First-principles data

Formula; Space group; System; Theory; Remark; Average outward displacement of the defect's nearest neighbors [Å]; Largest displacement magnitude among host-lattice atoms [Å]
ordered Ga₀.₂Al₀.₈P; Cm, no. 8; neutral P monovacancy (VP) (site 2 of 5), supercell size: 30 atoms; DFT-PBEsol; -; -0.224; 0.371
AlAsInP; Pmm2, no. 25; neutral As on the P site (AsP), supercell size: 32 atoms; DFT-PBE; -; 0.068; 0.076
In₂GaAlP₄ (indium gallium aluminum phosphide); R3m, no. 160; neutral Ga on the Al site (GaAl), supercell size: 32 atoms; DFT-r2SCAN; -; 0.005; 0.006
TiNbCo4; F-43m; neutral Nb-on-Co antisite, 24-atom cell; DFT-PBE; -; 0.039; 0.121
La-Cu compound LaCu₂; P6/mmm, no. 191; neutral La monovacancy (VLa), supercell size: 36 atoms; DFT-PBEsol; -; -0.029; 0.061
Mo₂S₅Se₃W₂; P3m1, no. 156; neutral Mo monovacancy (VMo) (site 2 of 2), supercell size: 36 atoms; r²SCAN+D3(BJ); -; 0.028; 0.185
ordered Ta₀.₅Nb₀.₅P; Imm2, no. 44; neutral Nb monovacancy (VNb), supercell size: 36 atoms; DFT-PBEsol; -; -0.043; 0.083
Ge₅Si₉; C2, no. 5; neutral Ge monovacancy (VGe) (site 2 of 3), supercell size: 28 atoms; DFT-PBE; -; -0.388; 0.558
Mg₂CdZnTe₄ (magnesium cadmium zinc telluride); Cm, no. 8; neutral Te monovacancy (VTe) (next to 3 Mg and 1 Zn), supercell size: 32 atoms; DFT-PBE; -; -0.204; 0.779
SnGe; P3m1; neutral Sn vacancy (site 3 of 3), 24-atom cell; DFT-r2SCAN; -; -0.470; 0.569
Mg₃Al₂N₄ (magnesium aluminum nitride); C2/c, no. 15; neutral Al on the Mg site (AlMg) (6-fold site), supercell size: 36 atoms; DFT-PBE; -; -0.044; 0.172
ordered In₀.₅Ga₀.₅N; P3m1, no. 156; neutral In on the Ga site (InGa) (site 1 of 4), supercell size: 48 atoms; DFT-PBEsol; -; 0.161; 0.165
HfZrO4; P-4m2; neutral Hf vacancy, 24-atom cell; DFT-PBE; -; 0.113; 0.204
ordered Ge₀.₇₅Si₀.₂₅; Cm, no. 8; neutral Si monovacancy (VSi) (site 1 of 3), supercell size: 36 atoms; DFT-PBEsol; -; -0.254; 0.438
ordered NbS₁.₅Se₀.₅; P3m1, no. 156; neutral S monovacancy (VS) (site 2 of 3), supercell size: 24 atoms; PBE+D3(BJ); -; 0.173; 0.316
CdHg₂Zn₂Te₅ (cadmium mercury zinc telluride); Cm, no. 8; neutral Hg on the Zn site (HgZn) (site 2 of 2), supercell size: 30 atoms; DFT (LDA); -; 0.153; 0.166
AlB₃P₄; P4̄m2, no. 115; neutral P on the B site (PB) (site 2 of 2), supercell size: 32 atoms; DFT-PBEsol; -; 0.196; 0.197
Mo₃S₆TaTe₂; P6̄m2, no. 187; neutral Te monovacancy (VTe), supercell size: 36 atoms; PBE+D3(BJ); -; -0.066; 0.084
anti-rutile dititanium nitride; -; neutral Ti monovacancy (VTi), supercell size: 24 atoms; DFT-PBEsol; -; 0.019; 0.101
MoS₄Te₄W₃; Pm, no. 6; neutral S monovacancy (VS) (site 4 of 4), supercell size: 24 atoms; r²SCAN+D3(BJ); -; -0.009; 0.088
Al₃As₅Ga₃Sb; P3m1, no. 156; neutral Ga on the Al site (GaAl) (site 1 of 3), supercell size: 36 atoms; DFT-PBE; -; 0.013; 0.019
NaVO₂ (sodium vanadium oxide); C2/m, no. 12; neutral O monovacancy (v_O), 36-atom supercell under +1.5% (001) biaxial strain ({0001} of the parent hexagonal lattice); DFT-PBEsol; not the ground state; -0.060; 0.067
FeCo2Si; Fm-3m; neutral Si-on-Fe antisite, 32-atom cell; DFT-PBEsol; -; -0.049; 0.049
cubic boron arsenide; F4̄3m, no. 216; neutral As monovacancy (VAs), supercell size: 32 atoms; DFT-r2SCAN; -; 0.129; 0.129